Calculated properties

Task: estimate the r²SCAN with HSE06 band edges result for Pd on Zr's site in HfZrO4 [P21] (an ordered alloy) (remark: less sure for a partly filled d or f shell; the carriers may be the host's own; a charge may not be stable; the host's gap may be too narrow).
Answer: transition level above valence band (+3/+2) 0.48 eV and transition level below conduction band (+3/+2) 5.23 eV

Task: estimate the r²SCAN-D4//ωB97X-D3(BJ) result for the reactant complex of the gas-phase protolysis CuI + H2O2 → Cu(OOH) + HI (singlet) (remark: not checked against measurements).
Answer: enthalpy at 298 K relative to the separated reactants -103.2 kJ/mol

Q: What does PBEsol on HSE06 geometries give for a substitutional N impurity at the O site adjacent to a substitutional Si impurity at the Ge site in tetragonal germania (charge 0, spin 1/2, about C2v symmetry, nucleus: O with 3 Ge at 1.87 to 1.90 Å, 2.88 Å from the atom with the most spin, mean of 2 alike)?
A: The isotropic ¹⁷O hyperfine coupling a is 2.42 MHz, the axial ¹⁷O hyperfine coupling b (A∥ = a + 2b) is 0.29 MHz, the quadrupole coupling eQVzz/h of ¹⁷O is 7.57 MHz and the net spin on the atom (in its Voronoi cell) is -0.003 electrons.

Q: What does r²SCAN+rVV10 give for wurtzite Al0.75Sc0.25N co-doped with Zn (4.17% of cation sites) and Hf (4.17% of cation sites) (0 GPa, one Al32Sc12Hf2Zn2N48 quasirandom supercell, spatially uniform +P to −P switching through P6_3/mmc)?
A: The mean travel of the anions relative to the cations is 1.074 Å and the effective charge of an anion over its travel is -3.01 e.

Q: What does transition-state theory on PBEsol give for one Nb adatom at the triangular-microfaceted B step of the Pt(111) surface (remark: the same calculation in r2SCAN+rVV10 missed its lab check on barriers; the adatom is metastable, as it's lower once it enters or rearranges the surface)?
A: The rate per path of hopping on the terrace (25 °C) is 1.3e+09 s⁻¹, the rate per path of hopping on the terrace (100 °C) is 6.6e+09 s⁻¹, the rate per path of hopping on the terrace (250 °C) is 4.2e+10 s⁻¹ and the rate per path of hopping on the terrace (400 °C) is 1.2e+11 s⁻¹.

Q: What does optB88-vdW on rev-vdW-DF2 geometries give for an ordered monolayer of the thiol C4H10S (R-SH → RS* + ½ H2, R = butyl) on clean Nb(110) single-crystal surface (grafting density 4.34 molecules/nm², 1 per simulation cell) (remark: not checked against measurements; noisy by about 0.05 eV)?
A: The work function of the uncoated surface is 4.71 eV.

Task: estimate the r²SCAN+rVV10 with HSE06 band edges result for interstitial Ni in orthorhombic Sb2Se3 [Pnma] (remark: a lower state may be missing; less sure for a partly filled d or f shell).
Answer: transition level above valence band (+1/0) 0.66 eV and transition level below conduction band (+1/0) 0.75 eV

Task: estimate the r²SCAN on r²SCAN+rVV10 geometries result for a C atom (in C2H6ClSi; bonded to 3 H and Si; one of 2 alike) of reacted SiMe3Cl (split into C2H6ClSi (on C and Si) and CH3 (on Si)) on bare 4H-SiC(11-20) (surface concentration Γ = 0.93 nm⁻²) (remark: other products may be lower).
Answer: Bader charge of C (ground state) -0.78 e, Bader charge of C (with the core hole, counting its charge) -1.44 e, adsorbate's gain of Bader electrons with the core hole (which overstates the charge transfer) 0.21 and range of the initial-state C 1s shifts over the like atoms (highest less lowest) 0.05 eV

Q: What does r²SCAN give for N on O's site next to Y on Hf's site in HfO2 [Pca21] (charge +2, at a 3-fold site of O, C1 symmetry, local vibrational mode: the only one) (remark: its lab check passed, but had no case like this)?
A: The isotope shift of the harmonic wavenumber (¹⁵N in place of ¹⁴N at the defect's N) is -20.7 cm-1.

Q: What does rev-vdW-DF2 give for Zr substituting for one Ti atom at a depth of 1.3 Å in Al-terminated γ-TiAl(110) (Miller indices in the 4-atom cell setting)?
A: The height of Zr above the clean surface's top atoms is -1.19 Å, the displacement of Zr from the lattice site is 0.12 Å, the distance from Zr to the nearest Ti is 2.85 Å, the distance from Zr to the nearest Al is 2.86 Å, the Bader charge of Zr is 0.54 e and the largest displacement of a host atom is 0.13 Å.

Q: What does DD-r²SCAN give for As on N's site next to a vacancy of N in wurtzite GaN [P63mc] (net spin 1 μB at charge 0 and 0 μB at charge -1)?
A: The mass-weighted displacement ΔQ between the charge states (0/-1) is 2.67 amu^½ Å and the largest displacement of an atom between the charge states (0/-1) is 0.17 Å.

Q: What does rev-vdW-DF2 give for an ordered monolayer of the phosphonic acid C12H11O3P (R-PO(OH)2 → RPO3H* + ½ H2, R = biphenyl-4-yl) on clean Ta(110) single-crystal surface (grafting density 5.21 molecules/nm², 2 per simulation cell) (remark: not checked against measurements)?
A: The work function of the uncoated surface is 5.02 eV.

Task: estimate the r²SCAN result for oxygen vacancy with 2 incorporated hydrogen atoms near the interface of monoclinic HfO2(001) on amorphous SiO2 (1.5 Å from interface 1, on the monoclinic HfO2 side) (remark: one site in one model; a lower state of another sort isn't counted; not checked against measurements).
Answer: binding energy (positive if bound) relative to 2 separate atoms of interstitial H 4.7 Å into the monoclinic HfO2 (Fermi level at mid-gap of monoclinic HfO2) 2.45 eV

Task: estimate the rev-vdW-DF2 result for the band of the antisymmetric C-H stretch of CH2 bonded to two C (one mode per cell) at the reacting site after the step Ru(chd)(CO)3 → Ru(chd)(CO)2* + CO (chd = 1,3-cyclohexadiene) on (0001) surface of β-Si3N4 bearing 6.0 NH2 and 6.0 NH per square nanometer (computational cell 1.5 nm² in area) (remark: such values missed their lab check in r2SCAN+rVV10; the product may have lower forms).
Answer: harmonic wavenumber 2924 cm-1

Task: estimate the HSE06 on r²SCAN geometries result for a Ga atom (bonded to 4 O; 3.69 Å from the defect) at an O vacancy (charge 0; the missing O was bonded to 3 Ga; nearest metals Ga at 1.5 Å, Ga at 1.6 Å, Ga at 2.3 Å, In at 3.5 Å and Ga at 3.7 Å) in a-In-Ga-O (cation ratio In:Ga = 1:5) (remark: such values missed their lab check; a learned potential made the glass).
Answer: quadrupole coupling C_Q of ⁷¹Ga -16.9 MHz

Task: estimate the r²SCAN-D4/SMD//B3LYP-D4 result for the oxidation of the Si-Si bond in the silicon cluster model SiH2F-SiH3 by H2SO5 in aqueous solution (3 additional explicit water molecules, 1 M preassociated etchant, stepwise oxidation) (remark: this method missed its lab check).
Answer: Gibbs energy of the reactant complex relative to the separated reactants (25 °C) 28.1 kJ/mol, Gibbs energy of the first transition state relative to the separated reactants (Si-O forms and H transfer, 25 °C) 77.2 kJ/mol, Gibbs energy of the intermediate relative to the separated reactants (adduct, 25 °C) 60.1 kJ/mol, Gibbs energy of the second transition state relative to the separated reactants (Si-O forms, Si-Si breaks, O-O breaks and 2 H transfers, 25 °C) 49.4 kJ/mol and Gibbs energy of the product complex relative to the separated reactants (25 °C) -494.5 kJ/mol